Computed values

According to r2SCAN, the Cd8Hg15Mg8BaS32 (1 1 0) surface [I-4, #82] has a surface energy of 0.4 J/m2.
At the r2SCAN level, the ZrSr16Ge15O48 (1 1 0) surface [Fm-3m, #225] (remark: may be polar) shows a surface energy of 1.5 J/m2.
At the r2SCAN level, the Ga2ZnZr2 (2 1 1) surface [P4/mbm, #127] shows a surface energy of 1.7 J/m2.
At the r²SCAN+rVV10 level, the HgCu2GeTe3Se (1 0 -1) surface [Cm, #8] shows a surface energy of 0.5 J/m2.
According to r2SCAN, the (001) surface of CdIn2SeS3 [Imm2] (remark: may be polar) has a surface energy of 0.6 J/m2.
According to r2SCAN, the (11-20) surface of Ba2BiIrO6 [R-3] has a surface energy of 0.7 J/m2.
According to r2SCAN, the AlFe3Nb2 (0001) surface [P63/mmc, #194] has a surface energy of 2.5 J/m2.
At the r2SCAN level, the (100) surface of HoSb [Fm-3m] shows a surface energy of 0.6 J/m2.
According to r2SCAN, the In5Se (1 1 -2) surface [C2/m, #12] has a surface energy of 0.4 J/m2.
At the PBEsol level, the V5Se4 (2 1 0) surface [I4/m, #87] (remark: perhaps lowered by a distortion) shows a surface energy of 0.8 J/m2.
According to r2SCAN, the Ti2Sc2O7 (3 3 1) surface [Fd-3m, #227] (remark: perhaps lowered by a distortion) has a surface energy of 1.0 J/m2.
At the r2SCAN level, the Zn3Dy5 (1 1 1) surface [I4/mcm, #140] shows a surface energy of 1.2 J/m2.